Formula; Symmetry; Functional; Magnetic moment [μB per atom]
AlCo4Fe6Mn; P4/nmm; r2SCAN; 2.0